Calculated properties

Calculations on HgTlLiTe2 (I-4m2) with r²SCAN yield a theoretical density of 7.30 g/cm³, an energy above the lowest-energy combination of other phases of 22 meV atom⁻¹ and an E_coh per atom of 2.26 eV per atom.